First-principles data

cubic ordered BaZr$_{0.5}$Hf$_{0.5}$O$_{3}$ [Fm-3m] by HSE06@PBE => calculated band gap 5.18 eV
SnSi2Ge3 [Cc] by HSE06@PBE => calculated band gap 0.91 eV